First-principles data

Sc2Ni2SnTe (R3m), (11-20) surface, 4.3 Å film / PET-OMat-S (machine-learned potential) / surface energy σ: 1.17 J/m2